First-principles data

Crystal, System, Method, Remark, "ΔE_seg for the lowest-energy segregation site, bulk Si interstitial reference (negative = attractive) [eV]"
interstitial F at the Σ3 (111)[1-10] symmetric tilt grain boundary in diamond-cubic Si, "charge +1, one solute atom per 1.16 nm²", HSE06, not checked against measurements; no finite-size charge correction, -0.09